According to r2SCAN + SOC, YFe<sub>2</sub>SiB (I4mm) has a magnetic anisotropy energy density of 1.57 MJ/m³ and a MAE of 0.33 meV per magnetic atom. At the r2SCAN meta-GGA level, Ca3MgAu3 (Cmcm) shows an average Bader charge of Ca of 1.39 e, an average Bader charge of Mg of 1.24 e and an average Bader charge of Au of -1.80 e. According to r2SCAN meta-GGA, chloromenite (Cu<sub>9</sub>O<sub>2</sub>(SeO<sub>3</sub>)<sub>4</sub>Cl<sub>6</sub>) has a m<sub>e</sub>* (DOS) of 3.0 mₑ, a N<sub>c</sub> at 300 K of 1.3e+20 per cm³, a separation between the lowest conduction band and the next one of the same spin of 0.17 eV, an effective mass (holes) of 3.8 mₑ, a DOS effective mass m*<sub>DOS</sub> (holes) of 6.5 mₑ and a hole effective density of states (Nv) at 300 K of 4.2e+20 per cm³. At the r2SCAN meta-GGA level, CaGaGe (Imm2) shows a L* (CIELAB colour) of 72, a CIELAB red-green coordinate a* of 0.00, a CIE 1976 b* coordinate of -5 and a CIELAB chroma C* of 5. At the r2SCAN+U level, sarcopside-type Ni<sub>3</sub>(PO<sub>4</sub>)<sub>2</sub> shows a m<sub>e</sub>* (DOS) of 6.6 mₑ, a N<sub>c</sub> at 300 K of 4.2e+20 per cm³, a separation between the lowest conduction band and the next one of the same spin of 0.00 eV, an energy offset to the CBM of the other spin channel of 0.09 eV, an effective mass (holes) of 7.9 mₑ and a DOS effective mass m*<sub>DOS</sub> (holes) of 6.3 mₑ. According to r2SCAN meta-GGA, Na<sub>2</sub>Mg<sub>2</sub>P<sub>3</sub>O<sub>9</sub>N (P2<sub>1</sub>3) has a m<sub>e</sub>* (DOS) of 0.50 mₑ, a N<sub>c</sub> at 300 K of 8.7e+18 per cm³, an energy offset of the second conduction band from the first of 1.69 eV, an effective mass (holes) of 20 mₑ, a DOS effective mass m*<sub>DOS</sub> (holes) of 19 mₑ and a hole effective density of states (Nv) at 300 K of 2.2e+21 per cm³. According to r2SCAN meta-GGA, Rb<sub>2</sub>ZrH<sub>6</sub> (Ama2) has an electric field gradient (EFG) V<sub>zz</sub> at rubidium nuclei of 8.00 ×10²¹ V/m², an EFG asymmetry (Rb) of 0.57, a Rb quadrupolar coupling constant C<sub>Q</sub> (absolute value) of 25.8 MHz, a highest NQR transition frequency for Rb of 13.6 MHz, an electric field gradient (EFG) V<sub>zz</sub> at zirconium nuclei of 5.43 ×10²¹ V/m² and an EFG asymmetry (Zr) of 0.96. At the r2SCAN meta-GGA level, PtAg<sub>3</sub> (C2/m) shows a Re ε<sub>r</sub> at 633 nm wavelength of -7.6 and an ε″(633 nm) of 14.